DFT results

r2SCAN meta-GGA gives a single arsenic impurity atom in PtGe (space group P6₃/mmc, no. 194) a solution energy of As of 0.03 eV, a dissolution energy of arsenic at saturation of 0.62 eV, a change in supercell volume due to one As atom of 1.5 Å³ and a change in heat of solution ΔH_sol on going from the elemental reference to saturation of 0.59 eV. r²SCAN+U gives Sr₃₉LaCu₁₅HgO₆₄ (space group P1, no. 1) a formation energy from the elements of -2.31 eV per atom.